First-principles data

outward diffusion of P at the Al-terminated γ-TiAl(110) surface, indices of the four-atom cell, 1.5 P atoms/nm², from its most stable site 2.15 to 5 Å deep to that up to 2.15 Å deep by RPBE on rescaled rev-vdW-DF2 geometries (remark: not checked against measurements; metastable, as a structure with a displaced host atom lies over 1 eV lower; a whole plane shifted sideways, so it may depend on the slab's size; not the effective barrier, as the route passes a lower minimum that would trap the atom) -> energy of the saddle point relative to the starting site (without zero-point energy) 1.47 eV
inward diffusion of C at the Si-terminated C49-TiSi2(021) surface, axes a < c < b, 1.2 C atoms/nm², from its most stable site up to 2.37 Å deep to that 2.37 to 4.73 Å deep by r2SCAN+rVV10 on rescaled rev-vdW-DF2 geometries (remark: not checked against measurements; the real surface would probably be partly covered by its own adatoms; a lower route may have been missed; not the effective barrier, as the route passes a lower minimum that would trap the atom) -> energy of the saddle point relative to the starting site (without zero-point energy) 2.80 eV
outward hopping of S at the Si termination of ZrSi2(021), axes c < a < b, 1.6 S atoms/nm², from its most stable site 2.58 to 5.16 Å deep to that up to 2.58 Å deep by rev-vdW-DF2 (remark: not checked against measurements; metastable, as a structure with a displaced host atom lies over 1 eV lower; a lower route may have been missed; the saddle leads to a state with a displaced host atom; not the effective barrier, as the route passes a lower minimum that would trap the atom) -> energy of the saddle point relative to the starting site (without zero-point energy) 0.11 eV
outward chlorine transport at the MoSi2(112) surface (tetragonal phase, Si termination), initial state: most stable subsurface site down to 2.15 Å, final state: most stable surface site, 1.2 Cl atoms nm⁻² by rev-vdW-DF2 (remark: not checked against measurements; a host atom moved far off its site; metastable, as a structure with a displaced host atom lies over 1 eV lower; a lower route may have been missed; the saddle leads to a state with a displaced host atom; not the effective barrier, as the route passes a lower minimum that would trap the atom) -> energy of the saddle point relative to the starting site (without zero-point energy) 0.08 eV
O diffusing outward at the Pd(100) surface, O areal density 1.6 nm⁻², from the energetically preferred site 2.15–4.3 Å below the surface to that in the top 2.15 Å by rev-vdW-DF2 (remark: not checked against measurements; not the effective barrier, as the route passes a lower minimum that would trap the atom) -> energy of the saddle point relative to the starting site (without zero-point energy) 0.79 eV
F out-diffusion at the N-terminated ε-TaN(10-11) surface, initial state: most stable subsurface site down to 2.15 Å, final state: most stable surface site, 1.2 F atoms nm⁻² by rev-vdW-DF2 (remark: not checked against measurements; metastable, as a structure with a displaced host atom lies lower; the saddle leads to a state with a displaced host atom; not the effective barrier, as the route passes a lower minimum that would trap the atom) -> energy of the saddle point relative to the starting site (without zero-point energy) 0.81 eV
O in-diffusion at Sc-terminated ScSi(010), cell axes with c < a < b, adsorbed O at 10.3 nm⁻² (6/cell), least-bound atom only, rest left on the surface, inward from its best surface site to its best site in the top 2.15 Å by r2SCAN+rVV10 on rescaled rev-vdW-DF2 geometries (remark: not checked against measurements; metastable, as a structure with a displaced host atom lies lower; a lower minimum on the outer side makes the barrier from there higher; the saddle leads to a state with another adatom moved; not the effective barrier, as the route passes a lower minimum that would trap the atom) -> energy of the saddle point relative to the starting site (without zero-point energy) 0.45 eV
inward diffusion of O at the Ir(111) surface, the most weakly bound atom of an adsorbed layer of 15.5 O atoms/nm² (9 per cell), with the others left on the surface, from its most stable site up to 2.15 Å deep to that 2.15 to 4.3 Å deep by BEEF-vdW on rescaled rev-vdW-DF2 geometries (remark: not checked against measurements; metastable, as a structure with a displaced host atom lies lower; a lower route may have been missed; the saddle leads to a state with a displaced host atom; not the effective barrier, as the route passes a lower minimum that would trap the atom) -> energy of the saddle point relative to the starting site (without zero-point energy) 2.95 eV